First-principles data

* AsCuLiRb [P2_1/m], ε_biax = +3% in the (001) plane: DFT-HSE06 distance from Rb to its farthest first-shell neighbor 4.430 Å, εzz (z normal to the (001) plane) -2.818 %
* CdCsF5Rb2 [Immm], ε_biax = -1.5% in the (100) plane: DFT-HSE06 distance from Rb to its farthest first-shell neighbor 2.944 Å, εzz (z normal to the (100) plane) 0.874 %
* F7GaRbSc [Amm2], +2.4% uniaxial strain parallel to [001]: DFT-HSE06 distance from Rb to its farthest first-shell neighbor 3.364 Å, mean lateral strain ε_lat -0.461 %
* O4Rb4Si [P-1]: DFT-r2SCAN distance from Rb to its farthest first-shell neighbor 3.004 Å
* Pt3Rb2S4 [Fmmm], ε_biax = -1% in the (001) plane: DFT-PBEsol distance from Rb to its farthest first-shell neighbor 4.525 Å, εzz (z normal to the (001) plane) 1.085 %
* Cs3KO6Rb2 [Imm2]: DFT-HSE06 distance from Rb to its farthest first-shell neighbor 3.122 Å